Computed values

formula & case & functional & remark & minimum H-Ir distance [Å] & q$_{Bader}$(H solute) [e] & GB expansion along the plane normal, referenced to the clean GB [Å] \\
\hline
H at the Σ = 9 (114)[1-10] symmetric tilt grain boundary in fcc Ir & interstitial solute, N/A = 3.19 nm⁻² & r2SCAN meta-GGA & a lower structure may exist & 1.74 & -0.08 & 0.06 \\